Simulation summary

1. Zn$_{4}$MgS$_{4}$Te (space group R3m), S-site Sb (Sb$_{\mathrm{S}}$) (site 3 of 4), on 1 of 16 sublattice sites: r²SCAN a 3.966 Å, cell parameter along the c axis 49.10 Å, ⟨d⟩ from the doped site to its 4 NNs 2.534 Å, per-atom volume change ΔV/V$_{0}$ 1.800 %